K$_3$Cd$_2$SbO$_6$ [C2/m], Ba atom occupying a K lattice site, Wyckoff position 4g (0, 0.32, 0) by hybrid DFT (HSE06) → (+/0) donor level above the valence band 3.28 eV, donor ionization energy (+/0) 0.05 eV
hafnium vanadium germanide HfVGe [I4/mmm], (001) slab, outermost layer Hf, subsurface Ge by DFT (r2SCAN) → surface energy 2.03 J/m²
RuAsTe [P21/c], (001) surface, ending in Te over As by DFT (r2SCAN) → half the trace of the surface stress tensor (tensile positive) -0.1 N/m
Si, substitutional N complexed with F in an interstitial position by DFT (r2SCAN) → E$_b$ (positive = bound) for (N$_{Si}$–F$_{i}$)$^{0}$ from N$_{Si}^{-}$ + F$_{i}^{+}$ 2.19 eV
rutile SnO$_2$, vacancy-mediated O self-diffusion, +2 charge state by RPA+ on r2SCAN's orbitals (remark: not checked against measurements) → migration energy for a single jump over the second-shortest distance (2.92 Å) 1.38 eV
double perovskite Sr$_2$MgMoO$_6$ (101) [I4/m], outermost layer a half layer of Mg, subsurface O, from the bulk band edges by DFT (r2SCAN) → IP 4.57 eV
zinc-blende AlP, P antisite on the Al site by r2SCAN with HSE06 band edges → luminescence band width at 300 K for capture of a hole by the defect with charge +1 0.32 eV
Ga$_{27}$As$_{26}$N [P1], O atom occupying a N lattice site by r2SCAN with HSE06 band edges → (+/−) transition level above the valence band 0.81 eV, (+/−) transition level below the conduction band 0.26 eV
Ag$_3$AuSeS [I2$_1$3], S antisite on the Se site, growth conditions giving the lowest defect formation energy by r2SCAN with HSE06 band edges → E$_{form}$ (E$_F$ at midgap) -0.01 eV
MgSeO$_4$ [Pnma], C atom occupying an O lattice site, Wyckoff position 8d at (0.12, 0.05, 0.33), chemical potentials set by the host's decomposition phases by r2SCAN with HSE06 band edges (remark: further charges may be stable) → E$_{form}$ (E$_F$ at midgap) 5.41 eV
silver gallium aluminum telluride Ag$_2$GaAlTe$_4$ [I-4], Ga antisite on the Al site, growth conditions giving the lowest defect formation energy by r2SCAN+rVV10 with HSE06 band edges → formation energy (charge 0, Fermi level at VBM) -0.01 eV, formation energy (charge -1, Fermi level at VBM) 2.03 eV, formation energy (charge -2, Fermi level at VBM) 4.11 eV
LaInOSe2 [Aem2], neutral Se vacancy, site 4c at 0.21 0.25 0.5, Se-rich by DFT (r2SCAN) → E$_f$ (unrelaxed) 2.27 eV, change in net magnetic moment 0.0 μB